bixbyite-structure In2O3(111) fluorinated to 3.4 F per nm², ligand transfer F* + SiCl4 → Cl* + SiFCl3, which hands Cl to a top In atom (originally bonded to 3 O and 3 F), 1.78 nm² cell / r²SCAN+rVV10 / r(Cl-In) at the TS, bond formed 3.89 angstrom / r(Si-F) at the TS, bond formed 1.76 angstrom / Si-Cl separation at the saddle point (bond broken in the reaction) 2.26 angstrom / F-In separation at the saddle point (bond broken in the reaction) 2.37 angstrom / lower bound on the imaginary frequency of the transition state 34 cm^-1